Computed values

| Crystal | Space group | System | Method | Calculated minimum direct band gap [eV] |
|---|---|---|---|---|
| Al2BP3 | Imm2 | (100) surface plane, 3.6 Å thick film | HSE12s | 2.732 |